DFT results

At the RPBE//rev-vdW-DF2 level, the reaction Rh(CH2CHCHCH2)(Cp)* + O* → Rh(Cp)* + CH2CHCH(CH2)O* on Rh(100) (remark: an adsorbate's ring lies on the surface, and has nearly left its metal; the saddle is only one stage's, and another may be higher; a lower path, on which other bonds change too, may exist; DFT didn't follow the whole path) shows an ETS − EIS, with the reactants adsorbed separately as the initial state of 2.24 eV. At the optB88-vdW//rev-vdW-DF2 level, the reaction Hf(NH2)F4* + H* → Hf(NH2)F3* + HF* on Hf/N-terminated HfN(100) (remark: the same calculation in rev-vdW-DF2 missed its lab check; a much lower path may exist; the path's real top is probably higher; probably too high; only an estimate, as no saddle converged; a reactant or product has no intact minimum) shows an ETS − EIS, with the reactants adsorbed separately as the initial state of 4.38 eV. According to optB88-vdW//rev-vdW-DF2, the surface step MoOCl4* + Si* → MoOCl3* + SiCl* on an Mo(321) slab carrying 5.4 preadsorbed Si atoms per nm² (slab cell with a surface area of 1.11 nm²) (remark: the same calculation in rev-vdW-DF2 missed its lab check on clean surfaces' barriers; it may split as it lands; a lower minimum lies just before the saddle; only an estimate, as no saddle converged; the top lies below the separated reactants or products) has an ETS − EIS, with the reactants adsorbed separately as the initial state of -0.02 eV. At the optB88-vdW//rev-vdW-DF2 level, the surface reaction Al(CH3)3Cl(ads) + NiCl(ads) → Al(CH3)2Cl(ads) + Ni(CH3)Cl(ads) on Al-terminated NiAl(100) (remark: the same calculation in rev-vdW-DF2 missed its lab check; a bond is so stretched that an adsorbate may be little more than its pieces; the saddle has no imaginary mode on a rigid slab; close to its periodic image, so may depend on the cell's size) shows an ETS − EIS, with the reactants adsorbed separately as the initial state of 0.65 eV. According to rev-vdW-DF2, CHCHCHCHCCH2C* + O* -> CHCCHCHCCH2C* + OH* on Ir (100) (remark: this method missed its lab check) has an ETS − EIS, with the reactants adsorbed separately as the initial state of 1.39 eV. According to rev-vdW-DF2, the reaction Zr(C2H5)CpCl2* + H* → ZrCpCl2* + C2H6* on Al-terminated D023-ZrAl3(110) (remark: this method missed its lab check; a bond is so stretched that an adsorbate may be little more than its pieces; the barrier may be far too high, as the path may not begin at the reactant's lowest pose; the path may not begin at the reactant's pose) has an ETS − EIS, with the reactants adsorbed separately as the initial state of 0.69 eV.